Compound	Case	Method	Remark	Elastic constant C44 [GPa]	Elastic constant C55 [GPa]	Elastic constant C66 [GPa]
polar orthorhombic (Pca21) ZrO2 with Ge on 3.12% of the cation sites and Ce on 3.12% of the cation sites	stress-free, one quasi-random Zr30GeCeO64 cell, single domain, axis 1 the long one and 3 along the polarization as counted from fluorite	hybrid DFT (HSE06)	not checked against measurements	82	68	106